1. BaMgPH (P3m1): PBEsol orientationally averaged effective hole mass (harmonic average) 0.457 mₑ, VRH shear modulus G 29.74 GPa, modulus of elasticity (Hill average) 72.61 GPa, elastic modulus C<sub>11</sub> 111.6 GPa, elastic modulus C<sub>12</sub> 46.91 GPa, elastic modulus C<sub>13</sub> 26.72 GPa
2. Cs<sub>2</sub>MnCdBr<sub>6</sub> (#164), 1 + 1 superlattice: SOGGA (remark: doubtful) orientationally averaged effective hole mass (harmonic average) 1.585 mₑ